Computed values

compound	system	theory	remark	result
O vacancy with added 2 H near the interface of SiO2 on the polar faces of 4H-SiC	3.1 Å into the amorphous SiO<sub>2</sub> from interface 1, the Si face (0001) of 4H-SiC against SiO<sub>2</sub>	r2SCAN	one site in one model; its depth differs with its charge; not checked against measurements	ΔE<sub>pass</sub> (molecular H<sub>2</sub> reference, E<sub>F</sub> at 4H-SiC midgap, negative if exothermic) -1.39 eV
nitrogen vacancy with an added hydrogen atom near the interface of Si<sub>3</sub>N<sub>4</sub> deposited on the polar faces of GaN	Ga-face (0001) GaN/a-Si<sub>3</sub>N<sub>4</sub> interface 1, 1.2 Å into the Si<sub>3</sub>N<sub>4</sub>	r2SCAN	one site in one model; the passivant doesn't stay bonded at the defect; not checked against measurements	energy change upon passivation, with atoms supplied by or released as H<sub>2</sub> molecules and the Fermi energy at the center of the GaN bandgap (negative when exothermic) -0.37 eV